Calculations on the gas-phase dissociative electron attachment e⁻ + GaMe2(StBu) → GaMe2⁻ + StBu with ωB97M-V//ωB97X-D3(BJ) (remark: not checked against measurements) yield a thermochemical threshold energy at 0 K of 2.63 eV.